Within SevenNet-l3i5 (machine-learned potential), Pd4SiGe3 (space group Pm) is found to have a Hill shear modulus of 26.22 GPa and a Hill-averaged Young's modulus of 73.40 GPa.
Within WC, YAl3InN5 (space group Imm2) (on the lattice of YSc3InN5) is found to have a calculated band gap of 0.50 eV.
Within DFT-LDA, Sc2Se2Te (space group I-4m2) is found to have a formation enthalpy of -1.35 eV atom⁻¹.
Within r2SCAN meta-GGA, tricesium antimonide (space group P63/mmc) (remark: doubtful) is found to have a N(E) within ~0.2 eV of EF of 0.143 states/eV per atom.
Cd2Ag3Zr3 (space group Pmm2) was studied in DFT-LDA (remark: doubtful: it includes the strain energy of another functional's geometry), where its formation enthalpy equals -0.02 eV atom⁻¹.
Ga2Ba (space group P4/nmm) was studied in DFT (PBEsol), where its formation enthalpy equals -0.49 eV atom⁻¹.
Within DFT-LDA, HfZrTiSiO8 (space group P2) is found to have an effective mass of electrons of 0.92 m0.
B2NP (space group P-3m1) was studied in rev-vdW-DF2, where its formation enthalpy equals 1.09 eV atom⁻¹.